Relaxed structures from a DFT study of a Si vacancy near the interface of SiO2 on the polar faces of 4H-SiC (model 3)

They can include metastable forms and reference structures, such as a clean host or a free molecule. Learned potentials proposed many of the starting structures, and made any amorphous part.

A periodic cell (C91H8O62Si118, charge +2), relaxed in r2SCAN:
279
Lattice="11.0972 0 0 -0.4268 11.089 0 -0.2774 0.1456 26.3739" pbc="T T T"
C 4.113 4.499 0.605
C 3.26 7.487 0.583
C 8.021 0.79 0.67
C 5.018 1.527 0.699
C 10.118 3.013 0.728
C 7.124 3.768 0.673
C 1.143 5.221 0.743
C 5.495 9.648 0.676
C 0.029 0.054 0.751
C 1.949 2.184 0.754
C 9.285 5.97 0.791
C 6.3 6.711 0.761
C 0.322 8.175 0.791
C 8.498 8.983 0.819
C 2.405 10.412 0.846
Si 3.706 2.755 1.226
Si 9.76 1.262 1.264
Si 6.728 2.03 1.298
Si 0.714 3.498 1.326
Si 8.835 4.244 1.311
Si 5.838 4.983 1.296
Si 2.855 5.742 1.253
Si 8.016 7.206 1.337
Si 4.997 7.943 1.29
Si 4.178 10.886 1.277
Si -0.117 6.457 1.357
Si 2.019 8.658 1.367
Si 10.218 9.448 1.399
Si 7.161 10.185 1.36
Si 1.614 0.544 1.619
C 9.718 1.274 3.202
C 6.715 2.022 3.199
C 3.712 2.762 3.168
C 0.735 3.497 3.231
C 8.841 4.237 3.216
C 5.845 4.982 3.198
C 2.871 5.73 3.18
C 8.004 7.216 3.233
C 4.996 7.94 3.201
C 7.154 10.162 3.242
C 4.158 10.889 3.205
C -0.109 6.458 3.252
C 2.03 8.665 3.265
C 10.168 9.424 3.288
C 1.606 0.542 3.418
Si 6.291 0.298 3.841
Si 8.427 2.507 3.826
Si 5.426 3.257 3.813
Si 2.447 4 3.816
Si 10.55 4.734 3.845
Si 7.561 5.475 3.829
Si 4.569 6.215 3.825
Si 6.709 8.432 3.841
Si 3.336 1.052 3.884
Si 0.299 1.79 3.896
Si 1.599 6.944 3.861
Si 9.714 7.695 3.869
Si 3.733 9.169 3.857
Si 0.76 9.883 3.943
Si 8.868 10.649 3.864
C 6.293 0.293 5.746
C 8.425 2.507 5.736
C 5.433 3.259 5.728
C 2.448 3.998 5.739
C 7.56 5.475 5.74
C 4.566 6.215 5.745
C 6.707 8.424 5.75
C 3.324 1.054 5.788
C 0.309 1.78 5.79
C 10.556 4.736 5.754
C 1.598 6.949 5.772
C 9.709 7.692 5.775
C 3.732 9.174 5.768
C 0.76 9.895 5.832
C 8.86 10.64 5.768
Si 6.714 2.019 6.344
Si 8.843 4.238 6.343
Si 5.849 4.984 6.35
Si 1.607 0.551 6.401
Si 9.698 1.276 6.374
Si 3.737 2.785 6.375
Si 0.74 3.508 6.356
Si 2.864 5.715 6.36
Si -0.11 6.458 6.365
Si 7.995 7.199 6.359
Si 5 7.935 6.374
Si 2.042 8.663 6.416
Si 10.138 9.412 6.407
Si 7.146 10.145 6.366
Si 4.166 10.898 6.383
C 6.711 2.017 8.238
C 8.848 4.244 8.237
C 1.606 0.551 8.306
C 9.703 1.265 8.26
C 3.731 2.802 8.288
C 0.734 3.491 8.277
C 5.84 4.995 8.259
C 2.838 5.713 8.3
C -0.112 6.469 8.292
C 8.007 7.205 8.254
C 4.995 7.923 8.284
C 2.047 8.655 8.337
C 10.147 9.413 8.31
C 7.148 10.133 8.267
C 4.159 10.898 8.276
Si 7.131 3.75 8.83
Si 1.128 5.211 8.836
Si 10.988 0.054 8.927
Si 7.995 0.775 8.865
Si 4.998 1.548 8.878
Si 2.041 2.279 8.909
Si 10.108 2.986 8.855
Si 4.129 4.535 8.923
Si 9.271 5.971 8.868
Si 6.311 6.719 8.869
Si 0.331 8.192 8.941
Si 8.443 8.916 8.92
Si 5.435 9.657 8.886
Si 2.462 10.398 8.92
Si 3.309 7.395 8.952
C 7.992 0.769 10.747
C 10.114 2.99 10.735
C 7.123 3.759 10.7
C -0.103 0.061 10.846
C 4.973 1.586 10.766
C 2.042 2.338 10.813
C 9.311 5.966 10.758
C 6.343 6.731 10.756
C 8.47 8.908 10.843
C 5.427 9.651 10.778
C 2.466 10.383 10.817
C 4.02 4.69 10.894
C 3.306 7.219 10.931
C 0.366 8.163 10.862
Si 6.712 2.024 11.303
Si 8.848 4.239 11.311
Si 5.905 5.028 11.337
Si 1.611 0.564 11.445
Si 9.663 1.279 11.442
Si 0.688 3.518 11.362
Si 5.069 7.922 11.421
Si 7.159 10.135 11.406
Si 4.169 10.915 11.403
Si 3.745 2.847 11.497
Si -0.129 6.467 11.461
Si 8.045 7.175 11.455
Si 2.07 8.662 11.522
Si 10.162 9.434 11.529
C 3.301 5.839 11.597
C 6.735 2.007 13.113
C 8.918 4.255 13.121
C 5.902 5.002 13.14
C 2.953 5.737 13.101
C 0.74 3.576 13.221
C 1.631 0.623 13.321
C 5.062 7.907 13.279
C 7.163 10.118 13.28
C 4.215 10.907 13.277
C 9.642 1.313 13.372
C 3.826 2.804 13.431
C -0.006 6.471 13.359
C 8.066 7.119 13.377
C 2.105 8.767 13.418
C 10.187 9.471 13.485
Si 6.347 0.343 13.8
Si 0.273 1.833 13.832
Si 4.694 6.168 13.844
Si 3.391 1.049 13.917
Si 8.305 2.662 13.88
Si 5.681 3.315 13.913
Si 2.445 3.957 13.924
Si 10.518 4.759 13.878
Si 7.578 5.272 13.911
Si 1.736 7.024 13.93
Si 6.777 8.365 13.877
Si 9.761 7.695 14.016
Si 3.881 9.195 13.977
Si 8.802 10.668 14.023
Si 0.832 10.032 14.082
C 7.191 3.743 15.13
O 6.476 0.547 15.412
O 0.158 2.022 15.434
O 4.691 5.872 15.44
O 3.477 0.877 15.529
O 10.137 4.774 15.48
O 2.04 7.125 15.537
H 9.794 7.621 15.493
O 6.697 8.193 15.49
O 2.128 3.774 15.559
O 4.248 9.177 15.594
O 8.477 10.652 15.648
O 1.047 10.306 15.716
H 7.2 3.725 16.215
Si 1.131 2.789 16.478
Si 5.539 8.714 16.511
Si 7.128 11.074 16.488
Si 2.445 0.235 16.602
Si 10.513 4.97 17.051
Si 4.617 5.98 17.063
Si 1.881 6.796 17.139
O 0.438 6.169 17.172
O 1.795 1.57 17.283
O 6.313 9.906 17.288
O 7.942 1.167 17.486
O 0.209 3.63 17.496
O 3.085 5.792 17.508
O 5.123 7.478 17.461
O 5.457 4.81 17.751
O 2.747 10.585 17.813
O 9.343 5.467 18.042
O 1.862 7.879 18.335
Si 7.615 1.667 18.974
O 7.036 3.174 18.953
Si 5.722 4.087 19.184
O 10.559 7.621 19.391
Si 2.607 10.54 19.435
Si 9.65 6.263 19.461
O 4.475 3.166 19.639
O 6.542 0.684 19.697
Si 0.956 8.211 19.67
O 9.008 1.636 19.794
O 1.181 9.822 19.799
O 3.858 9.614 19.907
O 8.206 6.692 20.014
O 3.073 0.939 20.077
O 6.003 5.233 20.28
O 10.447 5.164 20.359
O 5.904 7.879 20.48
Si 3.857 2.178 20.782
Si 6.789 6.558 20.772
Si 4.804 8.933 21.035
O 1.43 7.602 21.103
Si 6.293 0.601 21.314
Si 9.065 1.701 21.405
O 5.039 1.54 21.687
O 2.927 3.041 21.771
Si 10.368 4.499 21.833
O 5.601 10.156 21.756
O 9.421 3.197 21.852
O 10.135 0.661 22.01
O 7.615 1.24 21.994
O 3.852 8.118 22.043
O 2.823 5.685 22.093
Si 2.502 7.264 22.274
O 7.101 6.371 22.354
O 0.703 4.149 22.46
Si 2.304 4.25 22.634
O 9.648 5.585 22.767
O 8.729 9.64 23.26
Si 8.253 5.998 23.419
Si 9.499 11.055 23.446
O 2.023 7.597 23.828
O -0.13 11.009 24.12
O 2.703 4.19 24.221
O 8.649 7.276 24.308
Si 8.049 8.741 24.422
O 9.032 0.831 24.475
O 7.777 4.907 24.489
O 6.442 8.619 24.532
O 5.279 4.141 24.609
O 7.137 2.431 24.666
O 3.947 9.122 24.686
O 5.953 11.107 24.667
O 4.077 6.413 24.764
Si 3.159 7.737 25.032
Si 3.915 4.829 25.105
Si 7.59 0.992 25.184
Si 6.759 3.883 25.186
Si 5.375 9.679 25.186
Si 0.817 0.39 25.561
O 1.357 1.964 25.71
O 8.539 9.432 25.796
O 1.739 10.545 25.797
H 4.746 1.654 25.973
H 9.874 3.182 26.002
H 0.811 5.359 26.017
H 6.043 6.857 26.039
H 9.039 6.133 26.075
H 0.044 8.333 26.067

A periodic cell (C91H8O62Si118, charge +4), relaxed in r2SCAN:
279
Lattice="11.0972 0 0 -0.4268 11.089 0 -0.2774 0.1456 26.3739" pbc="T T T"
C 4.142 4.505 0.598
C 3.29 7.5 0.58
C 0.042 0.037 0.739
C 8.044 0.781 0.663
C 5.049 1.531 0.683
C 1.999 2.13 0.703
C 10.153 2.997 0.719
C 7.154 3.762 0.666
C 1.183 5.202 0.734
C 6.326 6.708 0.749
C 5.523 9.647 0.67
C 9.317 5.962 0.776
C 0.347 8.165 0.776
C 8.521 8.969 0.789
C 2.441 10.442 0.793
Si 3.751 2.774 1.231
Si 9.758 1.258 1.278
Si 6.758 2.033 1.298
Si 8.854 4.245 1.312
Si 5.867 4.985 1.295
Si 2.886 5.747 1.268
Si 8.034 7.2 1.335
Si 5.025 7.947 1.294
Si 4.223 10.895 1.284
Si 0.714 3.509 1.355
Si -0.099 6.449 1.367
Si 2.025 8.641 1.38
Si 10.221 9.429 1.407
Si 7.181 10.184 1.36
Si 1.58 0.527 1.644
C 9.75 1.266 3.2
C 6.746 2.013 3.191
C 3.737 2.755 3.156
C 0.774 3.484 3.227
C 8.88 4.229 3.208
C 5.88 4.975 3.189
C 2.904 5.729 3.18
C -0.072 6.453 3.249
C 8.037 7.209 3.225
C 5.027 7.936 3.196
C 7.186 10.151 3.235
C 4.185 10.885 3.196
C 2.055 8.669 3.257
C 10.193 9.417 3.281
C 1.628 0.535 3.418
Si 6.319 0.291 3.845
Si 8.453 2.504 3.837
Si 5.46 3.251 3.813
Si 2.484 4.001 3.835
Si 7.594 5.47 3.834
Si 4.606 6.213 3.832
Si 3.365 1.046 3.887
Si 0.318 1.79 3.926
Si 10.579 4.735 3.867
Si 1.632 6.936 3.882
Si 9.738 7.688 3.887
Si 6.736 8.424 3.854
Si 3.764 9.164 3.864
Si 8.888 10.644 3.881
Si 0.776 9.875 3.964
C 6.319 0.281 5.736
C 8.46 2.504 5.732
C 5.466 3.245 5.713
C 2.488 3.992 5.742
C 7.607 5.468 5.729
C 4.612 6.205 5.733
C 3.349 1.04 5.777
C 0.343 1.789 5.803
C 10.601 4.735 5.757
C 1.643 6.938 5.783
C 9.745 7.687 5.778
C 6.736 8.415 5.753
C 3.756 9.163 5.76
C 0.781 9.892 5.834
C 8.887 10.639 5.771
Si 6.749 2.005 6.344
Si 5.897 4.971 6.332
Si 1.633 0.548 6.42
Si 9.732 1.277 6.397
Si 3.772 2.767 6.37
Si 0.785 3.518 6.408
Si 8.892 4.234 6.357
Si 2.928 5.701 6.389
Si -0.066 6.457 6.407
Si 8.031 7.192 6.375
Si 5.024 7.924 6.386
Si 2.066 8.659 6.432
Si 10.161 9.409 6.429
Si 7.172 10.137 6.381
Si 4.192 10.882 6.385
C 6.747 1.999 8.223
C 8.908 4.241 8.236
C 5.922 4.973 8.223
C 1.625 0.554 8.312
C 9.736 1.279 8.271
C 3.771 2.76 8.271
C 0.796 3.532 8.313
C 2.942 5.685 8.313
C -0.054 6.468 8.306
C 8.038 7.195 8.259
C 5.004 7.911 8.289
C 2.051 8.656 8.329
C 10.157 9.42 8.318
C 7.165 10.127 8.269
C 4.178 10.875 8.265
Si 7.203 3.724 8.815
Si -0.094 0.059 8.949
Si 8.029 0.767 8.876
Si 5.038 1.508 8.864
Si 2.065 2.284 8.924
Si 10.176 3.002 8.888
Si 4.249 4.459 8.88
Si 9.327 5.971 8.888
Si 6.329 6.708 8.859
Si 8.454 8.911 8.935
Si 5.45 9.637 8.896
Si 2.474 10.393 8.926
Si 1.241 5.265 8.962
Si 3.294 7.393 8.97
Si 0.333 8.2 8.967
C 5.021 1.517 10.743
C 7.184 3.716 10.672
C 6.286 6.681 10.729
C 8.015 0.751 10.751
C 2.078 2.333 10.825
C 10.187 3.019 10.762
C 9.337 5.975 10.775
C 8.442 8.895 10.846
C 5.407 9.603 10.778
C 2.457 10.4 10.817
C -0.11 0.08 10.859
C 1.364 5.352 10.921
C 3.185 7.238 10.937
C 0.313 8.227 10.887
Si 5.898 4.931 11.232
Si 6.744 1.996 11.303
Si 8.89 4.241 11.316
Si 4.974 7.863 11.427
Si 7.136 10.115 11.415
Si 4.168 10.87 11.411
Si 1.603 0.568 11.467
Si 9.677 1.305 11.466
Si 3.787 2.695 11.479
Si 0.772 3.561 11.452
Si -0.11 6.528 11.529
Si 8.015 7.152 11.451
Si 1.995 8.723 11.535
C 2.525 6.021 11.627
Si 10.126 9.456 11.551
C 5.762 4.966 13.033
C 6.691 1.999 13.107
C 8.861 4.262 13.121
C 2.784 5.763 13.117
C 1.584 0.626 13.335
C 0.662 3.542 13.292
C 4.994 7.894 13.272
C 7.113 10.107 13.281
C 4.172 10.904 13.276
C 9.592 1.317 13.4
C 3.771 2.829 13.39
C -0.099 6.506 13.436
C 7.987 7.11 13.357
C 2.045 8.776 13.427
C 10.13 9.476 13.505
Si 6.305 0.335 13.807
Si 7.479 5.278 13.839
Si 4.55 6.155 13.765
Si 3.34 1.044 13.917
Si 0.216 1.828 13.892
Si 8.244 2.674 13.887
Si 5.615 3.312 13.88
Si 2.343 3.967 13.947
Si 10.449 4.764 13.915
Si 6.705 8.352 13.866
Si 1.614 7.071 14.023
Si 3.826 9.189 13.98
Si 8.746 10.666 14.039
Si 9.664 7.704 14.059
Si 0.779 10.042 14.107
C 7.086 3.783 15.083
O 6.436 0.545 15.414
O 4.598 5.814 15.364
O 3.442 0.903 15.527
O 0.128 1.974 15.498
O 10.059 4.74 15.512
H 9.62 7.665 15.536
O 6.645 8.181 15.477
O 2.107 3.743 15.581
O 2.002 7.216 15.597
O 4.205 9.187 15.586
O 1.023 10.319 15.731
O 8.422 10.632 15.658
H 7.079 3.821 16.168
Si 1.105 2.774 16.518
Si 5.487 8.694 16.501
Si 7.075 11.056 16.497
Si 2.427 0.243 16.619
Si 4.552 5.936 16.997
Si 10.474 4.963 17.071
O 0.383 6.184 17.143
Si 1.838 6.789 17.176
O 1.793 1.57 17.326
O 6.254 9.884 17.288
O 5.056 7.433 17.406
O 7.9 1.152 17.486
O 0.194 3.64 17.522
O 3.028 5.75 17.477
O 5.405 4.779 17.701
O 2.735 10.576 17.817
O 9.314 5.461 18.073
O 1.85 7.834 18.399
O 7.002 3.175 18.938
Si 7.584 1.671 18.966
Si 5.685 4.089 19.148
O 10.534 7.624 19.416
Si 2.596 10.535 19.44
Si 9.634 6.262 19.48
O 4.447 3.17 19.635
O 6.529 0.683 19.71
Si 0.927 8.212 19.703
O 8.982 1.653 19.785
O 1.169 9.821 19.814
O 3.843 9.604 19.914
O 3.074 0.928 20.096
O 8.199 6.687 20.055
O 5.968 5.248 20.235
O 10.452 5.163 20.367
O 5.893 7.883 20.506
Si 3.854 2.178 20.782
Si 6.762 6.548 20.766
Si 4.788 8.938 21.045
O 1.385 7.614 21.151
Si 6.285 0.603 21.323
Si 9.053 1.706 21.39
O 5.046 1.564 21.698
O 2.924 3.036 21.786
Si 10.367 4.492 21.832
O 5.574 10.163 21.78
O 9.414 3.192 21.866
O 10.147 0.675 21.995
O 7.625 1.212 22.011
O 2.814 5.69 22.112
O 3.834 8.127 22.067
Si 2.486 7.269 22.277
O 7.066 6.332 22.358
O 0.694 4.142 22.487
Si 2.297 4.248 22.628
O 9.646 5.578 22.77
O 8.734 9.638 23.244
Si 8.245 5.991 23.396
Si 9.504 11.052 23.408
O 2.027 7.588 23.856
O -0.116 10.985 24.104
O 2.703 4.194 24.231
O 8.645 7.27 24.294
Si 8.056 8.733 24.396
O 9.076 0.81 24.492
O 7.788 4.925 24.508
O 6.45 8.625 24.533
O 5.29 4.111 24.614
O 7.187 2.435 24.663
O 3.947 9.14 24.703
O 5.969 11.119 24.67
O 4.118 6.415 24.775
Si 3.187 7.731 25.012
Si 3.933 4.826 25.081
Si 7.62 0.991 25.165
Si 6.781 3.881 25.169
Si 5.388 9.689 25.168
Si 0.783 0.367 25.544
O 1.431 1.934 25.732
O 8.564 9.412 25.784
O 1.798 10.637 25.805
H 4.78 1.658 25.958
H 9.908 3.171 25.994
H 0.85 5.336 26.009
H 6.07 6.857 26.027
H 9.065 6.133 26.059
H 0.06 8.317 26.051

A periodic cell (C91H8O62Si118, charge +4), relaxed in r2SCAN:
279
Lattice="11.0972 0 0 -0.4268 11.089 0 -0.2774 0.1456 26.3739" pbc="T T T"
C 8.04 0.783 0.647
C 7.15 3.761 0.647
C 4.14 4.503 0.574
C 3.29 7.5 0.567
C 0.039 0.042 0.721
C 5.047 1.529 0.661
C 1.991 2.139 0.682
C 10.144 2.999 0.697
C 1.176 5.206 0.709
C 6.322 6.709 0.729
C 5.523 9.648 0.651
C 9.31 5.961 0.765
C 0.342 8.169 0.755
C 8.515 8.975 0.78
C 2.437 10.442 0.779
Si 3.746 2.769 1.201
Si 2.882 5.745 1.239
Si 9.756 1.26 1.258
Si 6.754 2.033 1.279
Si 0.71 3.507 1.323
Si 8.849 4.244 1.295
Si 5.865 4.983 1.27
Si -0.104 6.45 1.341
Si 8.03 7.202 1.314
Si 5.025 7.949 1.274
Si 7.178 10.187 1.347
Si 4.22 10.894 1.26
Si 2.023 8.646 1.354
Si 10.218 9.433 1.385
Si 1.582 0.533 1.619
C 3.732 2.753 3.127
C 2.898 5.729 3.15
C 9.74 1.272 3.184
C 6.739 2.017 3.175
C 0.76 3.487 3.198
C 8.871 4.23 3.193
C 5.876 4.975 3.164
C -0.084 6.456 3.224
C 8.028 7.213 3.206
C 5.023 7.943 3.172
C 2.049 8.676 3.232
C 7.176 10.158 3.223
C 4.18 10.887 3.175
C 10.184 9.423 3.261
C 1.619 0.54 3.396
Si 6.311 0.297 3.828
Si 8.444 2.508 3.821
Si 5.45 3.254 3.789
Si 2.473 3.994 3.79
Si 10.572 4.736 3.841
Si 7.589 5.473 3.812
Si 4.606 6.216 3.791
Si 1.621 6.942 3.839
Si 6.731 8.429 3.831
Si 3.758 9.167 3.838
Si 3.357 1.044 3.858
Si 0.31 1.793 3.901
Si 9.73 7.692 3.859
Si 0.767 9.88 3.935
Si 8.881 10.65 3.859
C 6.306 0.29 5.728
C 3.335 1.032 5.749
C 8.445 2.512 5.724
C 5.451 3.251 5.694
C 2.474 3.983 5.687
C 10.59 4.739 5.741
C 7.6 5.473 5.713
C 4.615 6.212 5.681
C 1.627 6.947 5.732
C 6.73 8.422 5.737
C 3.747 9.166 5.741
C 0.331 1.792 5.787
C 9.731 7.696 5.754
C 0.765 9.898 5.808
C 8.874 10.649 5.754
Si 6.73 2.019 6.333
Si 3.75 2.759 6.331
Si 8.879 4.241 6.343
Si 5.888 4.979 6.309
Si 2.922 5.701 6.284
Si 5.019 7.925 6.349
Si 1.621 0.548 6.398
Si 9.718 1.286 6.376
Si 0.778 3.522 6.375
Si -0.078 6.469 6.367
Si 8.022 7.196 6.355
Si 2.048 8.663 6.388
Si 10.145 9.417 6.401
Si 7.161 10.147 6.357
Si 4.179 10.887 6.367
C 2.942 5.681 8.14
C 6.722 2.018 8.224
C 3.738 2.743 8.219
C 8.893 4.251 8.237
C 5.897 4.98 8.203
C 1.609 0.547 8.303
C 9.721 1.292 8.26
C 0.789 3.536 8.305
C -0.068 6.489 8.272
C 8.031 7.2 8.25
C 5.005 7.914 8.272
C 2.029 8.663 8.29
C 10.135 9.432 8.294
C 7.151 10.139 8.253
C 4.162 10.88 8.262
Si 8.005 0.786 8.85
Si 7.174 3.748 8.823
Si 4.191 4.457 8.815
Si 1.28 5.289 8.847
Si 6.325 6.701 8.84
Si 3.283 7.359 8.844
Si 10.983 0.064 8.928
Si 5.007 1.526 8.864
Si 2.053 2.276 8.906
Si 10.164 3.015 8.865
Si 9.328 5.978 8.878
Si 8.438 8.921 8.914
Si 5.439 9.647 8.863
Si 2.461 10.382 8.916
Si 0.309 8.222 8.952
C 1.577 6.045 10.603
C 2.554 7.054 10.617
C 7.98 0.781 10.728
C 7.179 3.757 10.694
C 4.3 4.326 10.678
C 6.332 6.699 10.731
C 10.953 0.099 10.846
C 4.978 1.53 10.758
C 2.052 2.28 10.834
C 10.152 3.021 10.759
C 9.378 5.988 10.775
C 8.413 8.922 10.836
C 5.402 9.643 10.761
C 2.443 10.352 10.821
C 0.212 8.33 10.891
Si 6.703 2.034 11.297
Si 8.887 4.278 11.347
Si 5.885 4.985 11.34
Si 9.634 1.291 11.448
Si 7.143 10.159 11.404
Si 4.129 10.887 11.424
Si 1.584 0.507 11.47
Si 3.741 2.783 11.545
Si 0.687 3.243 11.549
Si -0.053 6.598 11.516
Si 8.071 7.17 11.465
Si 5.272 7.971 11.48
Si 1.927 8.664 11.549
Si 10.068 9.504 11.555
C 6.699 2.005 13.1
C 5.835 4.978 13.135
C 8.894 4.267 13.159
C 1.583 0.58 13.342
C 0.721 3.554 13.328
C 4.967 7.863 13.251
C 7.108 10.125 13.265
C 4.161 10.884 13.293
C 9.584 1.311 13.351
C -0.071 6.505 13.406
C 8.006 7.117 13.38
C 3.774 2.778 13.5
C 2.047 8.7 13.462
C 10.11 9.481 13.507
Si 6.293 0.349 13.796
Si 0.205 1.757 13.884
Si 8.263 2.663 13.886
Si 5.638 3.295 13.925
Si 10.491 4.79 13.93
Si 7.512 5.266 13.923
Si 4.636 6.112 13.943
Si 6.74 8.378 13.874
Si 3.334 1.015 13.974
C 2.852 5.664 13.957
Si 3.81 9.169 13.987
Si 8.742 10.678 14.039
Si 9.691 7.701 14.054
Si 0.768 9.983 14.11
Si 2.392 3.887 14.211
Si 1.595 7.012 14.179
C 7.151 3.728 15.133
O 6.408 0.588 15.398
O 0.004 1.833 15.47
O 10.245 4.849 15.547
O 5.127 6.001 15.502
H 9.663 7.656 15.531
O 6.666 8.32 15.478
O 3.366 0.821 15.584
O 4.188 9.123 15.599
O 0.969 10.224 15.733
O 8.407 10.715 15.65
O 1.988 3.488 15.774
O 1.511 7.335 15.787
H 7.152 3.726 16.219
Si 5.514 8.787 16.537
Si 7.067 11.155 16.49
Si 0.903 2.554 16.612
Si 2.357 0.117 16.651
Si 4.771 6.088 17.086
Si 10.508 4.855 17.161
O 3.199 5.924 17.258
Si 1.827 6.745 17.278
O 6.248 10.005 17.298
O 1.583 1.338 17.398
O 7.88 1.261 17.469
O -0.147 3.342 17.542
O 0.689 5.694 17.585
O 5.214 7.58 17.555
O 2.721 10.482 17.83
O 5.497 4.899 17.862
O 9.325 5.548 18.009
O 1.846 7.772 18.511
Si 7.596 1.698 18.987
O 7.033 3.208 19.04
Si 5.712 4.112 19.262
O 10.496 7.646 19.436
Si 9.606 6.276 19.465
Si 2.584 10.51 19.457
O 4.456 3.167 19.64
O 6.54 0.687 19.701
O 9.002 1.633 19.785
Si 0.893 8.204 19.768
O 3.841 9.603 19.934
O 1.157 9.811 19.854
O 8.153 6.662 20.024
O 3.073 0.925 20.067
O 10.4 5.153 20.343
O 5.959 5.208 20.418
O 5.866 7.863 20.534
Si 3.853 2.164 20.775
Si 6.759 6.552 20.822
Si 4.774 8.93 21.067
O 1.312 7.615 21.226
Si 6.289 0.592 21.315
Si 9.059 1.7 21.391
O 5.04 1.54 21.688
O 2.925 3.028 21.773
Si 10.357 4.49 21.816
O 5.582 10.154 21.78
O 9.404 3.191 21.866
O 10.154 0.67 21.989
O 7.626 1.206 22.002
O 2.803 5.693 22.102
O 3.795 8.135 22.076
Si 2.458 7.265 22.305
O 0.694 4.134 22.444
O 7.117 6.42 22.404
Si 2.294 4.244 22.611
O 9.67 5.584 22.772
O 8.736 9.63 23.233
Si 8.285 6.01 23.425
Si 9.506 11.043 23.4
O 2.011 7.577 23.883
O -0.115 10.974 24.092
O 2.704 4.191 24.21
O 8.692 7.277 24.337
Si 8.066 8.732 24.395
O 9.077 0.812 24.474
O 7.804 4.922 24.502
O 6.459 8.612 24.52
O 7.183 2.432 24.645
O 5.297 4.12 24.589
O 5.977 11.11 24.648
O 3.954 9.132 24.687
O 4.118 6.414 24.756
Si 3.191 7.729 25.015
Si 7.621 0.988 25.149
Si 3.936 4.825 25.06
Si 6.784 3.88 25.152
Si 5.396 9.681 25.152
Si 0.785 0.37 25.527
O 1.419 1.938 25.705
O 8.548 9.442 25.775
O 1.794 10.633 25.786
H 4.783 1.654 25.935
H 9.891 3.171 25.972
H 0.842 5.343 25.983
H 9.057 6.128 26.048
H 6.065 6.859 26.008
H 0.055 8.32 26.03
